EuCd$_{2}$Sb$_{2}$ (0001) surface [P-3m1], 22.3 Å thick | PBEsol | average nearest-neighbor distance: 2.906 Å | z$_{max}$ − z$_{min}$ of the slab's atomic positions: 19.62 Å | minimum interatomic distance: 2.748 Å
TiSnTaSe$_{6}$ [P3m1] | r²SCAN | average DOS within approximately ±0.4 eV of the Fermi level: 0.307 states/eV per atom
Co$_{3}$PtNi$_{2}$ (11-20) surface [P3m1], 7.7 Å thick | PET-OMat-S (machine-learned potential) | γ$_{surf}$: 2.22 J/m²
Pt5Se7STe2 [P-1], close pair | rVV10 | average DOS within approximately ±0.4 eV of the Fermi level: 0.331 states/eV per atom | E(pair) − E(isolated defects): -0.013 eV
VPd [P4/mmm] | r²SCAN | average DOS within approximately ±0.2 eV of the Fermi level: 0.891 states/eV per atom | mean carrier speed at the Fermi energy: 3.979 10⁵ m/s | G$_{H}$: 99.39 GPa | polycrystalline Young's modulus (Hill): 258.5 GPa | elastic stiffness coefficient c$_{11}$: 428.0 GPa | elastic stiffness coefficient c$_{12}$: 71.07 GPa
MoRu$_{2}$Ni [P4/mmm], iron substituting for ruthenium, 1-in-16 replacement | PBEsol | average DOS within approximately ±0.4 eV of the Fermi level: 0.823 states/eV per atom | spin polarization near the Fermi level: 1.34 % | net magnetic moment of the simulation cell (spin only): 1.597 μ_B | largest single-site spin moment (m$_{max}$): 1.746 μ_B
PdPtGe [P31m], neutral palladium vacancy defect, calculated in a cell of 27 atoms | MS0 | average DOS within approximately ±0.4 eV of the Fermi level: 0.237 states/eV per atom
ScHfIrCo [F-43m] | HSE06 | average DOS within approximately ±0.2 eV of the Fermi level: 0.230 states/eV per atom | spin polarization near the Fermi level: 64.00 % | largest single-site spin moment (m$_{max}$): 1.710 μ_B